DFT results

vitreous Al2O3, reaction Al-O + HF → Al-F + H-O of one molecule with one Al-O bond, at one 1.88 Å bond picked for a low transition state, with the attacked Al bonded to 5 O, and the leaving O to 3 Al at angles of 94° and 131° to the bond, before the molecule comes
functional: r2SCAN+rVV10
remark: a learned potential made the glass
net Bader charge of the aluminum atom under attack: 2.51 e
Bader charge of the leaving oxygen: -1.67 e

vitreous AlN, reaction Al-N + H2 → Al-H + H-N of one molecule with one Al-N bond, at one 2.06 Å bond picked as typical, with the attacked Al bonded to 4 N, and the leaving N to 5 Al at angles of 90°, 96°, 110° and 154° to the bond, before the molecule comes
functional: r2SCAN+rVV10
remark: a learned potential made the glass
net Bader charge of the aluminum atom under attack: 2.39 e
Bader charge of the leaving nitrogen: -2.44 e